DFT-r2SCAN predicts that diffusive transport of copper along the Al(111)/TiN(111) coincidence interface (TiN terminated by Ti) (13:12 lattice match, 16.1° rotation, strains of -1.7% and -1.7% in TiN) (remark: this method missed its lab check; an idealized interface) has a segregation energy, E_seg, with respect to the most stable bulk site in Al (negative for attraction) of -0.17 eV. DFT-PBEsol gives titanium at a Σ5 coincidence-site-lattice symmetric tilt boundary in fcc Al, (210) plane and [001] tilt axis (solute coverage 1.12 atoms/nm²) (remark: the same calculation in r2SCAN missed its lab check) a segregation energy at the most favorable segregation site, referenced to the lowest-energy bulk Al site (negative means segregation is favorable) of -0.13 eV.